DFT results

[rev-vdW-DF2] IrF6 on the Si-terminated IrSi(011) surface (axes b < a < c) with a precoverage of 7.6 Cl per nm², 1.57 nm² cell: shortest interfacial F–Si bond, adsorbate F to surface Si = 1.69 Å, shortest interfacial F–Ir bond, adsorbate F to surface Ir = 2.36 Å, largest Ir-F bond length inside the adsorbate = 2.20 Å